HSE06 gives the S_O-Li_Ga associate in beta-Ga2O3 (charge +1, spin 1/2, on the Ga site with 4 O at a mean 1.84 Å and the O site with 3 Ga at a mean 1.91 Å, about C1 symmetry, nucleus: O with 1 S at 1.59 Å, 1 Ga at 1.94 Å and 1 Li at 1.94 Å, 1.59 Å from the atom with the most spin) (remark: this charge is never the stable one) a ¹⁷O A-tensor eigenvalue of smallest magnitude of 10.4 MHz, an intermediate-magnitude principal value of the ¹⁷O hyperfine tensor of 12.4 MHz, a ¹⁷O principal hyperfine coupling constant (largest in magnitude) of -66.3 MHz and an A_iso^core(¹⁷O) of 20.8 MHz.
rev-vdW-DF2 predicts that Co(EtCp)2 adsorbed on Si-terminated CoSi2(111) precovered with 5.4 Cl per nm² (1.49 nm² cell) (remark: includes a transfer of charge that depends on the cell, and is probably overstated) has a longest intra-adsorbate C-C bond length of 1.53 angstrom and a maximum Co-C bond length within the adsorbate of 2.06 angstrom.